Calculated properties

Calculations on the second intermediate in the aqueous cleavage of the Ge-Ge bond of GeH(GeH3)(OH)-GeH3 (a cluster model of germanium) by NH2O⁻ (3 further explicit waters, etchant at 1 mol/L, associative path; at this point: with the bond broken and a new group on the center) with B3LYP-D4/C-PCM yield a Ge–Ge_LG distance (LG: leaving group) of 4.351 angstrom.
Calculations on the third transition state in the aqueous cleavage of the Ge-Ge bond of Ge(OH)2F-GeH3 (a cluster model of germanium) by F⁻ (3 further explicit waters, etchant at 1 mol/L, associative path; at this point: Ge-Ge breaks) with B3LYP-D4/C-PCM yield a Ge–Ge_LG distance (LG: leaving group) of 3.447 angstrom and a magnitude of the imaginary vibrational frequency of 97 cm⁻¹.
Calculations on the transition state in the aqueous cleavage of the Ge-Ge bond of GeH2(OH)-GeH3 (a cluster model of germanium) by HF with H3O⁺ (3 further explicit waters, etchant at 1 mol/L, its parts already together, direct path with no adduct; at this point: Ge-F forms, Ge-Ge breaks and 3 H transfers) with B3LYP-D4/C-PCM yield a Ge–Ge_LG distance (LG: leaving group) of 3.240 angstrom, a magnitude of the imaginary vibrational frequency of 76 cm⁻¹, an interatomic distance r(Ge-F) for the developing bond of 1.831 angstrom and an angle of the bond being formed to the leaving-group bond of 170 °.
With B3LYP-D4/C-PCM, we obtain for the third transition state in the aqueous cleavage of the Ge-Ge bond of Ge(GeH3)(OH)F-GeH3 (a cluster model of germanium) by F⁻ (3 further explicit waters, etchant at 1 mol/L, associative path; at this point: H transfer) a Ge–Ge_LG distance (LG: leaving group) of 4.416 angstrom and a magnitude of the imaginary vibrational frequency of 1294 cm⁻¹.
Calculations on the third transition state in the aqueous cleavage of the Ge-Ge bond of GeH2(OH)-GeH3 (a cluster model of germanium) by F⁻ with NH4⁺ (3 further explicit waters, etchant at 1 mol/L, its parts already together, associative path; at this point: H transfer) with B3LYP-D4/C-PCM yield a Ge–Ge_LG distance (LG: leaving group) of 4.209 angstrom and a magnitude of the imaginary vibrational frequency of 1397 cm⁻¹.
Calculations on the transition state in the aqueous oxidation of the Ge-Ge bond of GeH2(GeH3)-GeH3 (a cluster model of germanium) by H2O2 with F⁻ (3 further explicit waters, etchant at 1 mol/L, its parts already together, one-step oxidation; at this point: 2 Ge-O bonds form, Ge-Ge breaks, O-O breaks and H transfer) with B3LYP-D4/C-PCM yield a Ge–Ge_LG distance (LG: leaving group) of 2.540 angstrom, a magnitude of the imaginary vibrational frequency of 542 cm⁻¹, an interatomic distance r(Ge-O) for the developing bond of 2.554 angstrom and an angle of the bond being formed to the leaving-group bond of 50 °.